Computed values

HSE06 on r2SCAN geometries predicts that a Zn atom (bonded to 5 O; 3.36 Å from the defect) at interstitial H (charge -1; as a hydroxyl; nearest metals Zn at 2.5 Å, In at 2.7 Å, In at 2.7 Å, Zn at 3.1 Å and In at 3.3 Å) in reduced-density amorphous InGaZnO4 (ρ = 5.24 g cm⁻³) (remark: such values missed their lab check; a learned potential made the glass; it may ionize in a larger cell; metals trap two of the electrons, and in HSE06 such forms are almost never as stable as charge +1; includes a lasting rearrangement of the glass) has a C_Q(⁶⁷Zn) of -15.8 MHz.